r2SCAN-D4//ωB97X-D3(BJ) predicts that the reaction SnO(OH)2(g) + e⁻ → Sn(OH)2(g) + O⁻(g) (remark: not checked against measurements) has a thermodynamic threshold energy at 0 K of 1.04 eV. PBE0-D3(BJ)//ωB97X-D3(BJ) gives the gas-phase dissociative ionization e⁻ + SiH3(nBu) → SiH3 + nBu⁺ (rearranged) + 2 e⁻ (remark: not checked against measurements) a thermodynamic threshold energy at 0 K of 10.50 eV. r2SCAN on r2SCAN+rVV10 geometries gives a surface N atom (bonded to 4 Ti, and to Si of the adsorbate; 0.5 Å above the adsorbate-free surface's top heavy atom) beside intact adsorbed Si(nPr)Cl3 on clean TiN(100) (coverage 0.86 × 10¹⁴ cm⁻²) (remark: at best metastable, as a reacted form is lower; a bond of the surface opens) a Q_Bader of N (ground state) of -2.04 e and a net Bader charge of the core-ionized nitrogen atom, core-hole charge included of -1.62 e. r2SCAN+rVV10//rev-vdW-DF2 predicts that SiCl2CH3 adsorbed on Si-terminated NiSi2(111) (remark: the same calculation in rev-vdW-DF2 missed its lab check) has an energy of formation from CH4(g), SiH4(g), HCl(g) and H2(g) of -2.53 eV.